monoclinic Li6NaO8RbSi2 (space group C2/m, no. 12) by DFT-r2SCAN => hull distance 0.0 meV atom⁻¹, cohesive energy (E_coh) 4.91 eV atom⁻¹, crystallographic density D_x 2.90 g cm⁻³
triclinic Cr3MgO24S6 (space group P1, no. 1) by r2SCAN+U => closest S–O contact distance 1.41 angstrom, closest Cr–O contact distance 1.88 angstrom, closest Mg–O contact distance 1.92 angstrom